Simulation summary

Calculations on HgMgSe2 (I-42d) (temperature: 300, grain: 20, mass of: Hg, mass: 65.4) with Boltzmann equation in r2SCAN, with Hg's mass set to 65.4 yield a κl,avg (T = 300 K, grain size 20 nm, BTE/r2SCAN, mass of one species altered) of 0.75 W m⁻¹ K⁻¹.

Calculations on Mg3Te2S (Cc) (temperature: 300, grain: 20, mass of: Te, mass: 79.0) with Boltzmann equation in r2SCAN+rVV10, with Te's mass set to 79 yield a κl,avg (T = 300 K, grain size 20 nm, BTE/r2SCAN, mass of one species altered) of 2.10 W m⁻¹ K⁻¹.

Calculations on chalcopyrite As2CdSi (temperature: 300, grain: 20, mass of: Cd, mass: 24.3) with Boltzmann equation in r2SCAN+rVV10, with Cd's mass set to 24.3 yield a κl,avg (T = 300 K, grain size 20 nm, BTE/r2SCAN, mass of one species altered) of 3.17 W m⁻¹ K⁻¹.

Calculations on rock-salt MgSe (Fm-3m) (temperature: 300, grain: 20, mass of: Mg, mass: 6.0) with Boltzmann equation in r2SCAN+rVV10, with Mg's mass set to 6 yield a κl,avg (T = 300 K, grain size 20 nm, BTE/r2SCAN, mass of one species altered) of 4.59 W m⁻¹ K⁻¹.

Calculations on O8SiZr3 (P-43m) (temperature: 300, grain: 20, mass of: Zr, mass: 47.9) with Boltzmann equation in r2SCAN, with Zr's mass set to 47.9 yield a κl,avg (T = 300 K, grain size 20 nm, BTE/r2SCAN, mass of one species altered) of 4.50 W m⁻¹ K⁻¹.

Calculations on Ge2MgO5 (Cmcm) (temperature: 300, grain: 20, mass of: Ge, mass: 118.7) with Boltzmann equation in r2SCAN, with Ge's mass set to 118.7 yield a κl,avg (T = 300 K, grain size 20 nm, BTE/r2SCAN, mass of one species altered) of 2.60 W m⁻¹ K⁻¹.

With Boltzmann equation in r2SCAN, with Ag's mass set to 63.5, we obtain for kesterite Ag2S4SnZn (temperature: 300, grain: 20, mass of: Ag, mass: 63.5) a κl,avg (T = 300 K, grain size 20 nm, BTE/r2SCAN, mass of one species altered) of 0.68 W m⁻¹ K⁻¹.

Calculations on BeCd4Te5 (I-4) (temperature: 300, grain: 20, mass of: Be, mass: 112.4) with Boltzmann equation in r2SCAN, with Be's mass set to 112.4 yield a κl,avg (T = 300 K, grain size 20 nm, BTE/r2SCAN, mass of one species altered) of 1.04 W m⁻¹ K⁻¹.

Calculations on CdHgMg2Se4 (I-42m) (temperature: 300, grain: 20, mass of: Hg, mass: 112.4) with Boltzmann equation in r2SCAN+rVV10, with Hg's mass set to 112.4 yield a κl,avg (T = 300 K, grain size 20 nm, BTE/r2SCAN, mass of one species altered) of 1.15 W m⁻¹ K⁻¹.

Calculations on CaSnO3 (R-3) (temperature: 300, grain: 20, mass of: Ca, mass: 24.3) with Boltzmann equation in r2SCAN+rVV10, with Ca's mass set to 24.3 yield a κl,avg (T = 300 K, grain size 20 nm, BTE/r2SCAN, mass of one species altered) of 4.38 W m⁻¹ K⁻¹.